magnesium at the coincidence-lattice interface of molybdenum (110) with the aluminum-terminated (0001) face of α-phase Al2O3 (substitution at the most compressed Mo site, coverage one solute per 0.77 nm², 11 and 4 surface cells matched, relative rotation 7.1°, Al2O3 strained 2.4% and -3.9%) was studied in r2SCAN meta-GGA (remark: not checked against measurements; an idealized interface, with no sites tried inside the Al2O3; the cell's two interfaces act on each other across the thin layer), where its segregation energy relative to a substitutional site in bulk Mo (negative = favorable segregation) equals -1.40 eV.